DFT results

formula  symmetry  system  method  result
BaBF5  Pmn21  +1.5% biaxial strain in the (001) plane, other dimensions held  DFT (PBEsol)  energy relative to the unstrained cell 1.217 meV/atom; mean in-plane stress, positive in tension 1.498 GPa
L12 Cu<sub>3</sub>Ag  -  -  OFR2  formation energy 0.1 eV per atom
La<sub>4</sub>PS<sub>7</sub>  #115  -  GAM  density of states within about 0.4 eV of the Fermi level 0.198 states/eV per atom
RuFeP<sub>4</sub>  #10  -1% biaxial strain in the (001) plane  WC  calculated smallest direct gap 0.597 eV